First-principles data

crystal	symmetry	system	method	density of states within about 0.2 eV of the Fermi energy [states/eV per atom]
TaRh	Pmma	(100) surface, 20.4 Å film	r²SCAN+rVV10	0.693